Simulation summary

When a single gold adatom on rhodium (111) subjected to 1.5% in-plane biaxial compression is calculated with DFT (PBEsol), the shortest distance to an Rh atom at the transition state of the lowest-barrier hop is 2.58 Å, the height above the topmost atom of the clean surface at the saddle point of the lowest-barrier hop is 2.18 Å, the atoms-in-molecules (AIM) charge at the saddle point of the minimum-barrier hop is -0.14 e and the size of the adatom's Hirshfeld spin moment at the activated state of the easiest hop is 0.00 μ_B.